Calculated properties

r²SCAN gives an O atom (bonded to 3 In and 1 Zn; 4.00 Å from the defect) at interstitial H (charge -1; as a hydroxyl; nearest metals In at 2.6 Å, In at 2.6 Å, Ga at 2.7 Å, Ga at 2.8 Å and In at 2.8 Å) in reduced-density amorphous InGaZnO$_{4}$ (ρ = 5.24 g cm⁻³) (remark: not checked against measurements; a learned potential made the glass; metals trap two of the electrons, and in HSE06 such forms are almost never as stable as charge +1; without the cell's charged background, about 0.2 eV higher per unit of positive charge; with the core hole its sign may differ) an initial-state O 1s core-level shift (CLS) from the mean O binding energy in the defect-free film of 0.33 eV and a ΔE$_{B}$(O 1s, initial state) with respect to the same site in the defect-free cell of -0.13 eV.